Calculated properties

We ran B3LYP-D4/C-PCM on the aqueous cleavage of the Si-O bond of Si(OH)-O at a corner of the prism Si6O9, on the edge between its two triangles, whose other corners bear H (a cluster model of SiO2) by H3PO4 (3 extra explicit H2O, [etchant] = 1 M, associative pathway) (remark: this method missed its lab check) and found that its Gibbs energy rise at 25 °C (between the two points that set ωB97M-V's barrier) is 78.0 kJ/mol.

We ran B3LYP-D4/C-PCM on the aqueous cleavage of the Si-H bond of Si(OH)2F-H by HF (3 further explicit waters, etchant at 1 mol/L, associative path) (remark: this method missed its lab check) and found that its Gibbs energy rise at 25 °C (between the two points that set ωB97M-V's barrier) is 79.8 kJ/mol.

When Si–O bond cleavage in the silicon oxynitride cluster model Si(OSiH3)2(NH2)-OSiH3 by H3PO4 in aqueous solution (3 extra explicit H2O, [etchant] = 1 M, associative pathway) is calculated with B3LYP-D4/C-PCM (remark: this method missed its lab check; probably overstates the barrier, as another protonated group would leave first), the Gibbs energy rise at 25 °C (between the two points that set ωB97M-V's barrier) is 58.8 kJ/mol.

When the hydrolysis of the Si–F bond in SiH2(SiH3)–F (a cluster model of halogen-etched silicon) in aqueous solution (pure water, 3 explicit water molecules added, via the associative pathway) is calculated with B3LYP-D4/C-PCM (remark: this method missed its lab check), the Gibbs energy rise at 25 °C (between the two points that set ωB97M-V's barrier) is 67.8 kJ/mol.

When the aqueous cleavage of the Hf-O bond of Hf(OH)3-OHf(OH)3 (a cluster model of HfO2) by OH⁻ (3 further explicit waters, etchant at 1 mol/L, hydrolysis) is calculated with B3LYP-D4/C-PCM (remark: this method missed its lab check; the metal has fewer neighbors than in many solids, so may react far more easily than its film; the metal may hold too few waters; ωB97M-V's barriers on metals are below measured ones; forms with a further bridge, which can be much lower, were left out), the Gibbs energy rise at 25 °C (between the two points that set ωB97M-V's barrier) is 45.0 kJ/mol.

When the aqueous-phase oxidation of In(OH)2(H2O)-AsH2 (a model cluster for InAs) with Cl2 at the In-As bond (microsolvated by 3 additional H2O, c(etchant) = 1 mol/L, oxidation in multiple steps) is calculated with B3LYP-D4/C-PCM (remark: this method missed its lab check; the metal has fewer neighbors than in many solids, so may react far more easily than its film; the metal may hold too few waters; ωB97M-V's barriers on metals are below measured ones), the Gibbs energy rise at 25 °C (between the two points that set ωB97M-V's barrier) is 9.3 kJ/mol.

When the aqueous-phase hydrolysis of the Si-O linkage by H3O⁺ in the Si(OSiH3)2(OH)-OSiH3 cluster representing SiO2 (3 extra explicit H2O, [etchant] = 1 M, associative pathway) is calculated with B3LYP-D4/C-PCM (remark: this method missed its lab check; probably too high, as the hydronium must stay beside the bond), the Gibbs energy rise at 25 °C (between the two points that set ωB97M-V's barrier) is 96.2 kJ/mol.